Computed values

[binary-encounter-Bethe (BEB) theory on Hartree-Fock orbitals with an ωB97M-V threshold] gaseous GaH2(OEt), name: ethoxodihydridogallium (remark: not checked against measurements): kiz (Maxwellian, Te = 2 eV) = 2.4e-16 m³/s, kiz (Maxwellian, Te = 3 eV) = 2e-15 m³/s, kiz (Maxwellian, Te = 5 eV) = 1.3e-14 m³/s, kiz (Maxwellian, Te = 10 eV) = 7.1e-14 m³/s
[r2SCAN ΔSCF on r2SCAN+rVV10 geometries] bare RuAl(110) surface, N atom (bonded to 2 Ru and Al of the surface) of reacted NF3 (split into N (on Al and Ru) and 3 × F (on Al and Ru)), coverage 1.00 per nm² (remark: not checked against measurements; other products may be lower): N 1s binding energy shift relative to N bonded to 3 F in gas-phase NF₃, with the work function of the adsorbate-free surface added = -12.49 eV, N 1s BE shift due to initial-state effects, relative to N with bonds to 3 F in NF₃ vapor, with the adsorbate-free surface's WF added = -6.56 eV, core-hole screening part of ΔEB(N 1s) relative to N coordinated by 3 F in NF₃(g), with the adsorbate-free work function Φ added = -5.93 eV
[ωB97X-D3(BJ)] the transition state of the gas-phase silylation Si(CH3)3(N(CH3)2) + SiH4 → CH3Si(CH3)2SiH3 + HN(CH3)2, singlet path: absolute value of the imaginary frequency = 158 cm^-1, Hirshfeld charge of the first reactant fragment = 0.33 e
[r2SCAN with HSE06 band edges] rocksalt MgO, point defect B_Mg (remark: this method missed its lab check on levels): no-phonon line energy for hole trapping by the defect in charge state 0 = 5.52 eV, relaxation energy E_rel (hole capture, initial charge 0) = 1.94 eV, ⟨ħω⟩ (h⁺ capture, initial q = 0) = 82 meV, lower bound to the Huang-Rhys S factor for hole capture at a centre in charge state 0 = 23.7, ΔEb (classical, nonradiative hole capture, q = 0) = 1.65 eV, PL FWHM (300 K, hole capture, initial charge 0) = 0.98 eV